According to r²SCAN+rVV10//rev-vdW-DF2, SiHI₂* dissociation to SiI₂* + H* on Ni-terminated δ-Ni₂Si(100) (cell axes ordered b < a < c) (remark: the same calculation in rev-vdW-DF2 missed its lab check) has an activation barrier from the adsorbed reactant of 0.54 eV.

At the one-shot HSE06 on r²SCAN+rVV10 orbitals and geometries level, an isolated slab with 4 metal-atom layers built from bulk ferroelectric Pca21 Hf₀.₅Zr₀.₅O₂ in the (111) orientation (polar axis [001], Hf planes alternating with Zr planes, 1×2 cell, 1 × (O²⁻ adsorbed on the + face, O²⁻ removed from the − face) per 91 Å² cell) (remark: not checked against measurements; the k-mesh can miss a band edge) shows an ionisation energy (polarization's positive face) of 7.76 eV, an ionisation energy (polarization's negative face) of 7.58 eV, an electron affinity (polarization's positive face) of 2.33 eV, an electron affinity (polarization's negative face) of 2.15 eV and a calculated band gap (counting any surface states) of 5.4 eV.

At the PBEsol on r²SCAN+rVV10 geometries level, a perovskite cell of 8 SrTiO₃ units with 6 of its titanium atoms replaced by hafnium (single quasirandom supercell with P21 symmetry at zero stress, pseudocubic axes a, b, c from shortest to longest) (remark: not checked against measurements) shows a mean Born effective charge of Sr along a of 2.54 e, a mean Born effective charge of Sr along b of 2.55 e, a mean Born effective charge of Sr along c of 2.48 e, a mean Born effective charge of Hf along a of 5.94 e, a mean Born effective charge of Hf along b of 5.95 e and a mean Born effective charge of Hf along c of 5.74 e.

According to optB88-vdW//rev-vdW-DF2, the reaction Mo(Cp)* → Mo* + (Cp)* on Si-terminated tetragonal MoSi2(112) (remark: this method puts whole depositions too far uphill; the surface itself rearranges) has a reaction energy (each species adsorbed separately) of 2.18 eV.

At the ωB97X-D3(BJ) level, the transition state of the gas-phase silylation Ir(C2H4)2Cp + SiH4 → Ir(C2H4)2(SiH3) + CpH (step 1 of 2 on the singlet surface) shows a H-C distance (bond that the reaction forms) of 2.61 Å and a H-C Mayer bond order (bond that the reaction forms) of 0.00.

According to r²SCAN+rVV10, a 3-atom Rh cluster on TiN(111), with a full layer of O in the places of the next N, and H on one O in three (unreacted with the surface) (remark: this method missed its lab check; rests on an intact structure that is metastable against reacting with the surface; its magnetic state differs between methods; an idealized termination) has an energy of the heaped or upright form less the flat-lying form of -0.31 eV.

According to r²SCAN+rVV10, Gd-substituted m-phase HfO₂ (P21/c) with a Gd cation fraction of 12.5% and a compensating O-vacancy fraction of 3.12% (fully relaxed Hf₂₈Gd₄O₆₂ supercell, one special quasi-random structure) has a mean Born effective charge of Gd of 3.96 e, a mean Born effective charge of Hf of 5.08 e and a mean Born effective charge of O of -2.55 e.

According to r²SCAN+rVV10, wurtzite Al0.67Sc0.33N with Zn on 2.08% of the cation sites and Hf on 2.08% of the cation sites (stress-free, one quasi-random Al30Sc16HfZnN48 cell) has an effective coordination number of Al of 4.0, a mean bond length of Al of 1.906 Å, an effective coordination number of Sc of 4.0, a mean bond length of Sc of 2.076 Å, an effective coordination number of Zn of 4.0 and a mean bond length of Zn of 2.039 Å.

According to HSE, a-InGaZnO (In:Ga:Zn = 3:1:1) with one O atom replaced by N (O site with Ga–O = 1.83 Å and In–O = 2.07, 2.20 Å before defect formation) (remark: a learned potential made the glass; not checked against measurements, and a related check on crystals missed; a single hole may be bound too weakly; one site in one model) has a transition level below conduction band (+1/0) of 0.63 eV, a transition level below conduction band (0/-1) of 0.16 eV, a transition level above valence band (+1/0) of 1.56 eV and a transition level above valence band (0/-1) of 2.03 eV.

According to CCSD(T)//ωB97X-D3(BJ), the gas-phase dissociative ionization e⁻ + Rh(C2H4)(CO) → Rh(CO) + C2H4⁺ + 2 e⁻ (remark: not checked against measurements) has a thermochemical threshold energy at 0 K of 11.82 eV.

According to ωB97X-D3(BJ), gaseous BH⁺ (doublet, cation of: boron monohydride) has a B-H distance of 1.209 Å.

According to r²SCAN-D4/SMD//B3LYP-D4 with no outer waters, the aqueous conversion of [MoO3(H3SiO4)]⁻ (tetrahedral, singlet, ligand bound by 1 O, protonated at O ×3) to [MoO3(H3SiO4)(H2O)]⁻ (trigonal bipyramidal, singlet, ligand bound by 1 O, protonated at O ×3) (balanced by liquid water; ligand, in any protonation state: silicate) (remark: not checked against measurements) has a standard Gibbs energy change at 25 °C of 15.9 kJ/mol.

According to one-shot HSE06 on r²SCAN+rVV10 orbitals and geometries, a free-standing (110) film of 4 cation layers cut from rutile (P42/mnm) GeO2 (2×1 cell, with 1 NH3 taken up on each face per 36 Å² cell) (remark: not checked against measurements; sensitive to the arrangement of H; the k-mesh can miss a band edge) has an ionisation energy (mean of both faces) of 6.71 eV, an electron affinity (mean of both faces) of 2.94 eV and a calculated band gap (counting any surface states) of 3.8 eV.

According to PBEsol ΔSCF on r²SCAN+rVV10 geometries, a Ta atom (in Cl4Ta; bonded to 4 Cl, and to 3 Ir of the surface) of the adsorbed product of the step TaCl5 → TaCl4* + Cl* on clean Ir(111) (surface coverage 0.98 nm⁻²) (remark: not checked against measurements; the product may have lower forms; less sure for a transition metal in a compound) has a core-level Ta 4f7/2 binding-energy shift (relative to Ta bonded to 5 Cl in gaseous TaCl5, after adding the adsorbate-free surface's work function) of -3.47 eV.

At the transition-state theory on rev-vdW-DF2//r²SCAN+rVV10 level, the etch step (*O)2Si(OH)2 + H3PO4(g) → (*O)Si(OH)2(OPO(OH)2) + *OH (H3PO4 breaking the Si-O back bond; once the site has reacted with 1 H2O) on amorphous SiO₂ surface with a coverage of 4.1 OH/nm² (initial coordination shell of the reacting Si: 4 O at 1.61, 1.63, 1.63 and 1.63 Å, scissile bond 1.63 Å, supercell area 1.45 nm²) (remark: r2SCAN+rVV10 missed its lab check on barriers; a higher saddle may lie on the way; one patch of a glass that a learned potential made; one site of one small amorphous model; the surface is metastable, as it has a lower form) shows a log10 of the rate of crossing the barrier in s⁻¹ (from the gas at 1 Torr, per free site, 250 °C) of 1.1, a log10 of the rate of crossing the barrier in s⁻¹ (from the gas at 1 Torr, per free site, 600 °C) of 0.2, a log10 of the rate constant of crossing the barrier in s⁻¹ (from the adsorbed state, 25 °C) of -6.5, a log10 of the rate constant of crossing the barrier in s⁻¹ (from the adsorbed state, 250 °C) of 1.6 and a log10 of the rate constant of crossing the barrier in s⁻¹ (from the adsorbed state, 600 °C) of 5.9.

At the RPBE//rev-vdW-DF2 level, cyclo-C(CCH₂)CCHCHCH adsorbed on the Al/Ni-terminated NiAl(110) surface (remark: the same calculation in rev-vdW-DF2 missed its lab check) shows a formation energy (against CH4(g) and H2(g)) of 10.77 eV.

At the r²SCAN+rVV10 level, one Mn atom on defect-free freestanding single-layer 1H-WSe₂ (transition-state structure for through-plane migration across the sheet) shows a distance from the sheet's mid-plane of 1.88 Å, a Bader charge of Mn of 0.70 e, a Hirshfeld moment of Mn of 3.45 μB, a net spin moment of 3 μB, a shortest Mn-Se distance of 2.27 Å and a shortest Mn-W distance of 2.35 Å.

At the r²SCAN level, GaN with 8.33% cation-site Sb doping in the layered-hexagonal (h-BN-type) phase, layers held planar (fully relaxed Ga₄₄Sb₄N₄₈ supercell, one special quasi-random structure) (remark: the same calculation in HSE06 missed its lab check) shows a calculated band gap (counting any defect levels) of 0.9 eV.

At the r²SCAN ΔSCF on r²SCAN+rVV10 geometries level, a Cl atom (bonded to 3 W of the surface; one of 2 alike) of the adsorbed product of the step MoO2Cl* → MoO2* + Cl* (earlier: MoO2Cl2 dissociates at its bond to Cl) on clean W(110) (surface coverage 0.88 nm⁻²) (remark: its lab check passed, but had no case like this; the product may have lower forms) shows a core-level Cl 2p3/2 binding energy (from the Fermi level, calibrated to one measured line) of 199.63 eV.

At the optB88-vdW//rev-vdW-DF2 level, the reaction AlH(CH3)I* → Al(CH3)I* + H* on Al/Sc-terminated Al3Sc(111) (remark: the same calculation in rev-vdW-DF2 missed its lab check) shows an activation barrier from the adsorbed reactant of 0.04 eV and an energy of the transition state relative to the gas-phase reactant of -1.87 eV.

At the r²SCAN with HSE06 band edges level, Ta_Al in Al₃YN₄ (Cm, monoclinic) (ordered alloy, Wyckoff position 2a, coordinated by 4 N at an average distance of 1.95 Å) (remark: such peaks were too low in GaN) shows an emission peak if radiative (hole capture at charge +1) of 2.01 eV.

According to ωB97M-V//ωB97X-D3(BJ), gaseous HfOCl2 (name: dichlorooxohafnium) has a O 2p share of the orbital emptied by vertical ionization of 72 %, a Cl 3p share of the orbital emptied by vertical ionization of 19 %, a Hf 5d share of the orbital emptied by vertical ionization of 7 % and a root-mean-square radius of the orbital emptied by vertical ionization of 1.6 Å.

According to binary-encounter-Bethe (BEB) theory on Hartree-Fock orbitals with an ωB97M-V threshold, gaseous CrS3 (name: chromium trisulfide) (remark: not checked against measurements; its ionization threshold is unsure; Hartree-Fock's electronic state may differ from DFT's; spin-contaminated) has a peak total electron-impact ionization cross section of 12.6 Å² and an electron energy at the peak of the ionization cross section of 68 eV.

According to HISS, V_O near the a-SiO₂/a-InGaZnO₄ interface, model 2 (distance to interface 1 = 3.2 Å, in a-InGaZnO₄, neighbors 2 × Ga, 1 × Zn, E_F − E_VBM(a-InGaZnO₄) = 0, μ from the O₂ molecule) (remark: one site in one model; a nearby site is lower; a lower state of another sort isn't counted; not converged with the cell's size; a lower structure may be missing; not checked against measurements) has a formation energy (charge +2) of -1.11 eV.